Simulation summary

- chlorine-modified amorphous Al₂O₃ (bare starting surface, 5.4 substitutions/nm², each replacing one O with 2 Cl), 1.11 nm² surface cell: rev-vdW-DF2//r2SCAN+rVV10 (remark: a rebuilt layer, which a real surface needn't reach; one patch of a glass that a learned potential made) shift of the vacuum level from the unmodified surface (against the potential deep in the slab) 1.17 eV
- AlN(0001) surface with 3/4 ML NH₂ and 1/4 ML NH₃ atop Al, after substitution of Br for 1.0 NH₂ per nm², 1.00 nm² surface cell: r2SCAN+rVV10 (remark: the polar slab has an unscreened field) shift of the vacuum level from the unmodified surface (against the potential deep in the slab) 0.60 eV